Mn2B2Si [Cmmm], biaxial ε_∥ = -0.8%, (001) plane | PET-OMat-S (machine-learned potential) | strain energy E_s 1.460 meV atom⁻¹ | average in-plane stress (tensile positive) -3.089 GPa
H4SnP2F2 [C2/m], biaxial ε_∥ = -1%, (001) plane | r2SCAN+D3(BJ) | strain energy E_s 0.577 meV atom⁻¹ | average in-plane stress (tensile positive) -0.655 GPa
Zn2SSe [P-4m2], +2.4% biaxial strain in the (001) plane, other dimensions held | Stillinger-Weber (force field) | strain energy E_s 12.54 meV atom⁻¹ | average in-plane stress (tensile positive) 3.761 GPa
intermetallic CoPd5 [P-62m], biaxial ε_∥ = +1.5%, (10-10) plane | MEAM (force field) | strain energy E_s 6.661 meV atom⁻¹ | average in-plane stress (tensile positive) 5.060 GPa
BaTiO3 [Amm2], +2.25% shear strain between [100] and [001] | PET-OMat-S+D3(BJ) (machine-learned potential) | strain energy E_s 1.596 meV atom⁻¹ | shear stress 2.102 GPa
potassium silver zirconium selenide (KAg3ZrSe4) [P-43m], +1.6% [110] uniaxial strain | PBEsol | strain energy E_s 0.049 meV atom⁻¹ | uniaxial tensile stress (negative in compression) 0.037 GPa
intermetallic RuAl2 [I4/mmm], +0.75% [001] uniaxial strain | PBEsol | strain energy E_s 0.522 meV atom⁻¹ | uniaxial tensile stress (negative in compression) 1.613 GPa
GaGeO3 [P-31m], -3.6% [11-20] uniaxial strain | r2SCAN | strain energy E_s 11.83 meV atom⁻¹ | uniaxial tensile stress (negative in compression) -8.309 GPa